Computed values

GeSi2C2Sn (space group P3m1, no. 156) by rev-vdW-DF2 → density of states N(E) averaged over approximately E_F ± 0.2 eV 0.305 states/eV per atom
Rb2BrI (space group P4/mmm, no. 123) by GGA-PBE → lowest q = 0 optical phonon frequency ν_opt (minus sign if imaginary) 33.53 cm^-1, average high-frequency dielectric constant 2.994
GeNiSi (space group F-43m, no. 216), under biaxial strain of -2% in the (001) plane by GGA-PBEsol → density of states N(E) averaged over approximately E_F ± 0.2 eV 0.322 states/eV per atom, average electron speed at the Fermi level 7.467 10⁵ m/s, energy difference ΔE with respect to the unstrained lattice 4.833 meV/atom, average in-plane stress (tensile positive) -2.934 GPa
RuFe2Ni (space group P4/mmm) by GGA-PBEsol → mean atomic volume 11.5 A^3/atom
HgZn3Se4 (space group P3m1) by r²SCAN → elastic modulus C33 119.8 GPa, elastic modulus C44 20.10 GPa, Poisson's ratio (Hill) 0.323, polycrystalline longitudinal elastic wave velocity v_l 3.874 km s⁻¹, polycrystalline transverse sound velocity 1.982 km s⁻¹, Debye temperature Θ_D from the average sound velocity 228.3 K
Ba2CaWS6 (space group I4/m), +2% biaxial strain in the (100) plane by vdW-DF2 → computed band gap 0.30 eV
cobalt nickel silicide CoNi4Si10 (space group R-3m, no. 166), -1% uniaxial deformation along [0001] by GGA-PBE → mean atomic volume 13.2 A^3/atom
CsSbF6 (space group R-3, no. 148) by PET-OMAD-S (machine-learned potential) → lowest q = 0 optical phonon frequency ν_opt (minus sign if imaginary) 38.98 cm^-1
Sn3S2Se (space group Immm, no. 71) by GGA-PBEsol → mass density 5.622 g/cc, mean nearest-neighbour distance 2.877 Å, cell parameter a 4.111 Å, b 5.823 Å, unit-cell parameter c 12.32 Å, mean Sn-site bond distance (CN = 6) 2.908 Å
Sc2H3Br3 (space group R32, no. 155) by PBE+D3(BJ) → mean atomic volume 15.9 A^3/atom
Al3GaSb2As2 (space group Cmm2, no. 35), under biaxial strain of +2.4% in the (001) plane by GGA-PBE → computed minimum direct energy gap 0.417 eV
cubic LuH2 by r²SCAN → cell parameter a 4.993 Å, mass density 9.445 g/cc, mean nearest-neighbour distance 2.162 Å [experimental value: a = 5.033 Å (fluorite type), density 9.22 g/cm³ (fluorite)]
InGaSSe, two-dimensional crystal by r²SCAN → computed band gap 1.78 eV
ScLaBiFeO6 (space group R3), -0.75% uniaxial strain along [0001] by GGA-PBEsol (remark: not the ground state) → largest local spin magnetic moment μ_spin 3.673 μ_B, energy difference ΔE with respect to the unstrained lattice 0.259 meV/atom, longitudinal stress in uniaxial tension (+) or compression (−) -0.808 GPa
SrSnO2S (space group P4/mmm, no. 123) by r²SCAN (remark: doubtful) → density of states N(E) averaged over approximately E_F ± 0.2 eV 0.026 states/eV per atom
zirconium titanium oxide ZrTiO4 (space group Pmma, no. 51), +1.5% uniaxial deformation along [010] by GGA-PBEsol → average electron effective mass 0.70 m_0
intermetallic FeRu3PtNi3 (space group P-4m2, no. 115) by GGA-PBEsol → mass density 12.43 g/cc, mean nearest-neighbour distance 2.531 Å, cell parameter a 3.680 Å, unit-cell parameter c 7.206 Å, mean Ru-site bond distance (CN = 12) 2.600 Å
ruthenium boride RuB2 (space group Pmmn, no. 59), under biaxial strain of +0.8% in the (001) plane by r²SCAN (remark: without LO-TO splitting) → highest-frequency Γ mode without LO–TO splitting 801 cm^-1
In4PAsSb2 (space group R3m), -1.5% biaxial strain in the (0001) plane by GGA-PBE (remark: doubtful) → density of states N(E) averaged over approximately E_F ± 0.2 eV 0.051 states/eV per atom
O'3-NaMnO2 by MACE-MPA-0 (machine-learned potential) (remark: not the ground state; without LO-TO splitting) → highest-frequency Γ mode without LO–TO splitting 527 cm^-1
hafnium vanadium boride HfVB2 (space group Pmn21, no. 31), +0.75% shear, axes [001] and [010] by LDA → density of states N(E) averaged over approximately E_F ± 0.2 eV 0.414 states/eV per atom
Zn3Al2Ge3N8 (space group Pm) by MACE-MPA-0 (machine-learned potential) → lowest q = 0 optical phonon frequency ν_opt (minus sign if imaginary) 58.89 cm^-1
3R-MoSe2 (space group R3m, no. 160), under biaxial strain of -1.5% in the (0001) plane by LDA → average electron effective mass 0.47 m_0 [experimental value: MoSe2 (P63/mmc): electron mass 0.8 m_e (monolayer)]
Fe2SeTe, two-dimensional crystal by GGA-PBEsol → net spin moment 0.91 μB/atom
CuMgO2 (space group P-6m2) by PBE+D3(BJ) → mean atomic volume 10.9 A^3/atom
cristobalite-type BAsO4 (space group I-4, no. 82), +1% uniaxial deformation along [110] by PBE0@PBE → computed band gap 7.08 eV
Ge3HfF10 (space group Pmmm, no. 47) by GLLB-SC (remark: doubtful) → directionally averaged hole effective mass (harmonic mean) 2.249 m_0
tin tungsten sulfide SnWS5 (space group I4mm, no. 107) by TPSS (remark: doubtful: it includes the strain energy of another functional's geometry) → formation energy from the elements -0.04 eV per atom
Al2CS (space group R3m, no. 160) by GW (G0W0 from PBEsol) → computed minimum direct energy gap 2.682 eV
barium yttrium indium selenide Ba2YInSe5 (space group Cmc21, no. 36), under biaxial strain of -0.5% in the (001) plane by GGA-PBEsol → directionally averaged hole effective mass (harmonic mean) 0.432 m_0, energy difference ΔE with respect to the unstrained lattice 0.310 meV/atom, average in-plane stress (tensile positive) -0.315 GPa
lead mercury sulfide PbHgS2 (space group R3m, no. 160) by PBE+D3 → average electron effective mass 0.22 m_0
Cd2InGaAl2O8 (space group Pm, no. 6) by MACE-MPA-0 (machine-learned potential) → mean atomic volume 12.0 A^3/atom